Relaxed structures from a DFT study of the etch step CCl4(g) → CCl3 (on 1 Si) + Cl (on 1 Si) (CCl4 breaking its C-Cl bond) on bare Si(111), with adatoms and rest atoms (2×2)

They can include metastable forms and reference structures, such as a clean host or a free molecule. Learned potentials proposed many of the starting structures, and made any amorphous part.

A slab (CCl4H12Si75), relaxed in r2SCAN+rVV10 with the first 36 atoms held:
92
Lattice="13.3149 0 0 -6.6574 11.531 0 0 0 27.5" pbc="T T F"
H 2.221 0.004 6
H 8.894 0.004 6.002
H 5.542 1.939 6.002
H 12.199 1.91 6.002
H 2.236 3.848 6.002
H 8.879 3.847 6
H -1.115 5.782 6.002
H 5.541 5.754 6.002
H -4.421 7.691 6.002
H 2.221 7.691 6
H -1.116 9.598 6.002
H 5.543 9.626 6.002
Si 2.219 0 7.497
Si 8.877 0 7.497
Si -1.11 1.922 7.497
Si 5.548 1.922 7.497
Si 2.219 3.844 7.497
Si 8.877 3.844 7.497
Si -1.11 5.766 7.497
Si 5.548 5.766 7.497
Si -4.438 7.687 7.497
Si 2.219 7.687 7.497
Si -1.11 9.609 7.497
Si 5.548 9.609 7.497
Si 0 0 8.282
Si 6.657 0 8.282
Si 3.329 1.922 8.282
Si 9.986 1.922 8.282
Si 0 3.844 8.282
Si 6.657 3.844 8.282
Si -3.329 5.766 8.282
Si 3.329 5.766 8.282
Si 0 7.687 8.282
Si 6.657 7.687 8.282
Si -3.329 9.609 8.282
Si 3.329 9.609 8.282
Si 0.07 0.001 10.624
Si 3.296 1.863 10.624
Si 9.952 1.983 10.624
Si 6.731 3.845 10.625
Si 9.952 5.707 10.624
Si 3.297 5.827 10.624
Si 0.07 7.69 10.624
Si 3.294 9.548 10.625
Si -3.364 9.673 10.625
Si 6.658 0.002 10.671
Si 0.001 3.845 10.666
Si 6.658 7.689 10.671
Si 11.095 0 11.065
Si 4.442 3.844 11.065
Si -2.219 7.69 11.065
Si 4.452 0.002 11.52
Si 1.103 1.935 11.512
Si 7.762 1.912 11.519
Si -2.204 3.845 11.511
Si 1.104 5.755 11.512
Si 7.762 5.779 11.52
Si 4.452 7.688 11.52
Si 1.103 9.622 11.52
Si 7.761 9.6 11.52
Si 11.099 0.001 13.331
Si 4.44 3.85 13.331
Si -2.218 7.696 13.331
Si 4.297 0.007 13.926
Si 1.18 1.807 13.912
Si 7.842 2.047 13.926
Si 10.96 3.848 13.911
Si 7.843 5.647 13.925
Si 1.179 5.886 13.911
Si 4.297 7.688 13.927
Si 1.18 9.488 13.927
Si -5.478 9.736 13.928
Si 12.153 1.833 14.441
Si 2.329 3.847 14.44
Si -1.163 5.862 14.439
Si 8.988 0.001 14.453
Si 5.496 2.021 14.453
Si 5.497 5.673 14.454
Si -4.327 7.692 14.454
Si -1.165 9.52 14.454
Si 5.492 9.706 14.454
Si 2.214 0.013 15.03
Si 8.889 3.847 15.029
Si 2.214 7.68 15.03
Si 11.1 0.013 15.729
Si 4.433 3.845 15.728
Si -2.213 7.681 15.729
Cl 0.84 2.395 17.585
Cl -1.678 3.848 17.586
Cl 0.84 5.302 17.577
C 0.002 3.85 18.181
Cl 0.003 3.853 19.948

A slab (CCl4H12Si75), relaxed in r2SCAN+rVV10 with the first 36 atoms held:
92
Lattice="13.3149 0 0 -6.6574 11.531 0 0 0 27.5" pbc="T T F"
H 2.221 0.004 6
H 8.894 0.004 6.002
H 5.542 1.939 6.002
H 12.199 1.91 6.002
H 2.236 3.848 6.002
H 8.879 3.847 6
H -1.115 5.782 6.002
H 5.541 5.754 6.002
H -4.421 7.691 6.002
H 2.221 7.691 6
H -1.116 9.598 6.002
H 5.543 9.626 6.002
Si 2.219 0 7.497
Si 8.877 0 7.497
Si -1.11 1.922 7.497
Si 5.548 1.922 7.497
Si 2.219 3.844 7.497
Si 8.877 3.844 7.497
Si -1.11 5.766 7.497
Si 5.548 5.766 7.497
Si -4.438 7.687 7.497
Si 2.219 7.687 7.497
Si -1.11 9.609 7.497
Si 5.548 9.609 7.497
Si 0 0 8.282
Si 6.657 0 8.282
Si 3.329 1.922 8.282
Si 9.986 1.922 8.282
Si 0 3.844 8.282
Si 6.657 3.844 8.282
Si -3.329 5.766 8.282
Si 3.329 5.766 8.282
Si 0 7.687 8.282
Si 6.657 7.687 8.282
Si -3.329 9.609 8.282
Si 3.329 9.609 8.282
Si 0.073 0.002 10.626
Si 3.294 1.863 10.624
Si 9.954 1.984 10.625
Si 6.728 3.847 10.625
Si 9.951 5.704 10.626
Si 3.294 5.829 10.626
Si 0.071 7.688 10.625
Si 3.296 9.549 10.624
Si -3.363 9.67 10.625
Si 6.659 0.002 10.664
Si 0.001 3.846 10.67
Si 6.659 7.689 10.67
Si 11.098 0.001 11.064
Si 4.438 3.845 11.064
Si -2.219 7.687 11.064
Si 4.454 0.001 11.51
Si 1.104 1.936 11.519
Si 7.761 1.911 11.511
Si -2.204 3.845 11.52
Si 1.103 5.755 11.52
Si 7.76 5.779 11.52
Si 4.454 7.689 11.52
Si 1.103 9.624 11.51
Si 7.761 9.598 11.52
Si 11.104 0.007 13.33
Si 4.44 3.855 13.33
Si -2.218 7.69 13.331
Si 4.305 0.005 13.909
Si 1.186 1.805 13.925
Si 7.836 2.042 13.909
Si 10.956 3.845 13.925
Si 7.838 5.645 13.925
Si 1.179 5.892 13.926
Si 4.298 7.695 13.925
Si 1.181 9.496 13.909
Si -5.473 9.733 13.926
Si 8.988 0.003 14.437
Si 5.495 2.02 14.438
Si -1.161 9.52 14.438
Si 12.155 1.83 14.453
Si 2.332 3.849 14.452
Si 5.494 5.677 14.452
Si -1.165 5.863 14.452
Si -4.326 7.688 14.452
Si 5.496 9.709 14.452
Si 2.233 0.003 15.026
Si 8.872 3.836 15.026
Si 2.215 7.701 15.026
Si 11.087 0.003 15.73
Si 4.446 3.838 15.73
Si -2.212 7.7 15.73
Cl 4.98 0.002 17.588
Cl 7.498 1.455 17.589
Cl 0.84 10.08 17.586
C 6.659 0.002 18.187
Cl 6.66 0 19.954

A slab (CCl4H12Si75), relaxed in r2SCAN+rVV10 with the first 36 atoms held:
92
Lattice="13.3149 0 0 -6.6574 11.531 0 0 0 27.5" pbc="T T F"
H 2.221 0.004 6
H 8.894 0.004 6.002
H 5.542 1.939 6.002
H 12.199 1.91 6.002
H 2.236 3.848 6.002
H 8.879 3.847 6
H -1.115 5.782 6.002
H 5.541 5.754 6.002
H -4.421 7.691 6.002
H 2.221 7.691 6
H -1.116 9.598 6.002
H 5.543 9.626 6.002
Si 2.219 0 7.497
Si 8.877 0 7.497
Si -1.11 1.922 7.497
Si 5.548 1.922 7.497
Si 2.219 3.844 7.497
Si 8.877 3.844 7.497
Si -1.11 5.766 7.497
Si 5.548 5.766 7.497
Si -4.438 7.687 7.497
Si 2.219 7.687 7.497
Si -1.11 9.609 7.497
Si 5.548 9.609 7.497
Si 0 0 8.282
Si 6.657 0 8.282
Si 3.329 1.922 8.282
Si 9.986 1.922 8.282
Si 0 3.844 8.282
Si 6.657 3.844 8.282
Si -3.329 5.766 8.282
Si 3.329 5.766 8.282
Si 0 7.687 8.282
Si 6.657 7.687 8.282
Si -3.329 9.609 8.282
Si 3.329 9.609 8.282
Si 0.071 0.002 10.627
Si 3.294 1.862 10.626
Si 9.953 1.983 10.626
Si 6.728 3.846 10.626
Si 9.952 5.706 10.626
Si 3.295 5.828 10.627
Si 0.071 7.689 10.627
Si 3.294 9.549 10.626
Si -3.363 9.671 10.627
Si 6.657 -0.001 10.664
Si 0.005 3.846 10.664
Si 6.657 7.693 10.664
Si 11.096 0 11.069
Si 4.439 3.844 11.069
Si -2.218 7.688 11.069
Si 4.455 0.001 11.517
Si 1.103 1.937 11.517
Si 7.758 1.906 11.51
Si -2.198 3.845 11.51
Si 1.103 5.754 11.518
Si 7.758 5.785 11.509
Si 4.455 7.689 11.517
Si 1.102 9.624 11.517
Si 7.76 9.598 11.517
Si 11.099 0.008 13.337
Si 4.442 3.851 13.337
Si -2.215 7.694 13.337
Si 4.297 0.005 13.921
Si 1.184 1.803 13.921
Si 7.836 2.042 13.908
Si 10.963 3.848 13.907
Si 7.837 5.654 13.906
Si 1.182 5.892 13.923
Si 4.298 7.692 13.921
Si 1.184 9.49 13.922
Si -5.475 9.736 13.922
Si 2.33 3.847 14.45
Si 5.495 9.707 14.449
Si 8.985 0.004 14.453
Si 12.155 1.835 14.452
Si 5.496 2.018 14.451
Si 5.498 5.679 14.452
Si -1.162 5.861 14.452
Si -4.33 7.691 14.45
Si -1.161 9.521 14.45
Si 2.221 0.003 15.03
Si 8.878 3.848 14.977
Si 2.221 7.691 15.03
Si 11.098 0.006 15.735
Si 4.444 3.845 15.735
Si -2.221 7.689 15.735
Cl 8.619 2.119 18.262
Cl 10.526 4.308 18.284
Cl 7.677 4.864 18.358
C 8.952 3.748 18.882
Cl 8.989 3.699 20.653
